Calculated properties

S_ad on free-standing ML 2H-MoS2 at 2% tensile biaxial strain by DFT-HSE06 (remark: not checked against measurements) -> binding energy of the free neutral atom to the sheet (positive if bound) 1.71 eV
Ti adsorbed on free-standing single-layer 2H-MoTe2 by DFT-HSE06 (remark: the same atoms are lower as another defect; not checked against measurements) -> binding energy of the free neutral atom to the sheet (positive if bound) 1.39 eV